DFT results

With hybrid DFT (HSE06), we obtain for the (100) surface plane of AlTi₅Zn₂ in I4/mmm (7.9 Å slab) a calculated band gap of 0.0 eV.